DFT results

| compound | symmetry | system | method | remark | result |
|---|---|---|---|---|---|
| amorphous SiO2 with one OH group to six Si (modelled as Si36O75H6) | - | reaction Si-OH + CH3OH → Si-OCH3 + H2O of one molecule with one Si-OH bond, at one 1.61 Å bond picked as typical, with the attacked Si bonded to 4 O, and the leaving O to 1 H and 1 Si at an angle of 122° to the bond, before the molecule comes | r2SCAN+rVV10 | the glass is a bond-switching model | net Bader charge of the silicon atom under attack 3.26 e; Bader charge of the leaving oxygen -1.46 e |
| α-cristobalite SiO<sub>2</sub>(101) slab terminated by 4.9 single Si–OH groups per nm² of surface | - | etch step (*O)SnF3 + H2O(g) → *OH + SnF3(OH)(g) (H2O breaking the last Sn-O back bond; once the site has reacted with 2 HF; Sn in place of the reacting Si atom; the site also has a dative bond to *OH), 1.63 nm² surface cell | HSE06-D3(BJ)//r2SCAN+rVV10 | r2SCAN+rVV10 missed its lab check on barriers; a higher saddle may lie on the way; other bonds change too; the saddle may be that of another motion | E<sub>a</sub> (from the adsorbed state) 0.82 eV; E(TS) − E(separated reactants) -0.12 eV; reverse activation energy from an intermediate 0.53 eV |
| solid Mo(iPr-amd)(C5Me5)(C3H9NSi) (C3H9NSi has SMILES C[Si](C)(C)[N-2]) | - | 8 formula units per primitive cell of the P21/c molecular crystal | rev-vdW-DF2 | - | ρ 1.284 g/cm^3; unit-cell length along the unique axis 17.134 Å |
| Mg_5/Ge(100)-p(2×2), clean, asymmetric dimers | - | non-reacted adsorption configuration | DFT (PBEsol) | the same calculation in r2SCAN+rVV10 missed its lab check; an atom lies within the surface; may include a change of the surface itself; a larger cell may hold a lower, longer shape; the flat form isn't level | energy of the non-flat (heaped or upright) geometry referenced to the flat-lying geometry 0.89 eV |
| GaSb | F-43m, #216 | recoil event initiated on the gallium sublattice, 4 Sb nearest neighbours, 144-atom supercell, 0 K | r2SCAN molecular dynamics | not checked against measurements | ⟨E<sub>d</sub>⟩ for any residual damage over 6 randomly chosen directions 11.9 eV; minimum E<sub>d</sub> over 10 tried directions, any surviving damage 6.04 eV; mean displacement threshold energy for Frenkel pair creation, pair not necessarily involving the primary knock-on atom, averaged over 6 random recoil directions 12.2 eV; lowest threshold displacement energy for a Frenkel pair, not necessarily of the struck atom, of 10 directions tried 6.04 eV |
| Al<sub>3</sub>Ni<sub>2</sub> | P-3m1, #164 | Al-site Ag, most favorable crystallographically distinct site | RPBE on r2SCAN geometries | not checked against measurements | dissolution energy of Ag with elemental bulk Ag and Al as reference states 1.61 eV |
| transition state of the gas-phase ligand metathesis of Ti(CH3)Cl3 with AlCl3 yielding TiCl4 and Al(CH3)Cl2 | - | singlet path | ωB97X-D3(BJ) | - | length of the forming Al–C bond 2.50 Å; Mayer bond order (MBO) of the Al–C bond being formed 0.26 |
| TiRu | Pm-3m, #221 | vacancy-mediated Ta diffusion, Ti sublattice, paired with V_Ti, rich limits at the elemental references or the onset of spontaneous vacancy formation, other compounds not considered | optB86b-vdW on r2SCAN geometries | the same calculation in r2SCAN missed its lab check; diffusion in real samples may be far faster | Ru-rich activation energy for diffusion via equilibrium vacancies 5.06 eV; Ti-rich activation energy for diffusion via equilibrium vacancies 6.59 eV |
| zinc-blende InP | F-43m, #216 | In-site Tc, most stable configuration of each charge state | DD-r2SCAN | - | relaxation volume for q = +1, E<sub>F</sub> at the VBM -12.2 Å³; defect relaxation volume in charge state +1 at E<sub>F</sub> = E<sub>CBM</sub> 1.9 Å³; strain derivative of the defect formation energy, dE_f/dε, for biaxial tension in the (001) plane, q = +1, E<sub>F</sub> at the VBM 49 meV/%; dE_f/dε (uniaxial stress ∥ [110], tensile ε > 0, q = +1, E<sub>F</sub> = E<sub>VBM</sub>) 24 meV/% |
| a Si vacancy near the interface of SiO2 on Si(111) | - | 4.9 Å into the Si from interface 1, at a site bonded to 4 Si | HISS | one site in one model; one charge is only metastable; a nearby site is lower; a lower state of another sort isn't counted; the defect moves or rebonds away from this site; the same calculation in HSE06 missed its lab check | defect level (-1/-2) above E<sub>V</sub> of silicon 1.51 eV |
| interstitial O near the Al<sub>2</sub>O<sub>3</sub>/GaN(0001) interface | - | 2.9 Å into the amorphous Al2O3 from interface 2, the N face, (000-1), of GaN against Al2O3, bonded to 2 Al + 1 O at charge 0, bonded to 4 Al at charge -2, Fermi level at the VBM of GaN, against O2 molecules | HSE06 hybrid DFT | one site in one model; not checked against measurements | ΔH<sub>f</sub> (q = 0) 1.00 eV |
| amorphous-phase Al<sub>2</sub>O<sub>3</sub> | - | one triplet O2 molecule, at one cell's bottleneck, in a ring of 5 Al and 5 O atoms, centred 1.92 Å from the nearest atom of the undisturbed glass, closest contact O to Al 2.14 Å, at the transition state | r2SCAN+rVV10 | a learned potential made the glass; the search can miss sites where the gas takes an electron or reacts; for the intact gas, which may also react with the glass; the gas is partly an ion, which semilocal DFT favours; some of the gas's spin passes to the glass; a lower path may be missing | net molecular charge (Bader) -0.54 e; fraction of the free-molecule spin retained on the molecule 0.77; bond distance within the molecule 1.277 Å; displacement of the most displaced atom of the amorphous host 0.42 Å; glass deformation energy E<sub>def</sub> 1.23 eV |
| ordered GeSe<sub>0.25</sub>S<sub>0.75</sub> | P-1, #2 | Ge-site Mg, atomically ordered alloy, substitution at the 2i Wyckoff site, 3 neighbouring S atoms, average site–S distance 2.44 Å | DD-RSH-CAM | - | shortest Mg–S bond length, q = 0 2.45 Å; magnesium displacement from the lattice site in the 0 charge state 0.47 Å |
| subsurface interstitial F under the Al-terminated Al3Ti(110) surface | - | 1.4 F atoms/nm², most stable site up to 2.15 Å deep | BEEF-vdW on rescaled rev-vdW-DF2 geometries | the same calculation in rev-vdW-DF2 missed its lab check on pure metals | absorption energy E<sub>abs</sub> of F referenced to HF(g) − 1/2 H<sub>2</sub>(g) (negative when exothermic) 0.61 eV; ΔE relative to on-surface F 2.13 eV |
| hydroxylated m-ZrO<sub>2</sub>(-111) at a bridging OH coverage of 4.5 nm⁻² | - | surface O atom (bonded to H and Zr; accepting an H bond from O; 0.4 Å above the adsorbate-free surface's top heavy atom) beside reacted dicobalt hexacarbonyl tert-butylacetylene (rearranged), areal coverage of 0.75 per square nanometer | r2SCAN on r2SCAN+rVV10 geometries | other products may be lower | net Bader charge of the oxygen atom in the ground state -1.27 e; net Bader charge of the core-ionized oxygen atom, core-hole charge included -0.78 e |
| free-standing Hf<sub>0.5</sub>Zr<sub>0.5</sub>O<sub>2</sub> slab (parent phase: polar orthorhombic Pca21, orientation: (001), cation layers: 6) | - | polarization along c, alternating Hf and Zr planes, 1×2 surface cell, 2 × (OH⁻ on +P, H⁺ on −P), 2 Dy on Hf sites and 1 O vacancy per 53 Å² cell, dopants mid-film | r2SCAN on r2SCAN+rVV10 geometries | not checked against measurements; includes the doped film's leaving its phase; includes a move of the O vacancy to the surface | Dy solution energy with bixbyite Dy<sub>2</sub>O<sub>3</sub> as the Dy source and monoclinic HfO<sub>2</sub> as the sink -0.368 eV per Dy |